Simulation summary

Crystal & System & Functional & Remark & Adsorption energy (negative if bound) [eV] \\
\hline
ZrCl4 adsorbed on fluorinated β-Ga2O3(010), with 2.9 terminal F and 8.7 bridging F per nm² & coverage 0.73 per nm², intact & HSE06-D3//r2SCAN+rVV10 & not checked against measurements; the surface is metastable, as it has a lower form; a bond of the surface opens & -2.19 \\